Computed values

[r2SCAN+rVV10] Rb3YAs2(110) slab (space group Ibam): specific surface energy = 0.4 J/m²
[r2SCAN+rVV10] Li3LuI6 (space group C2): cell volume per atom = 32 Å3/atom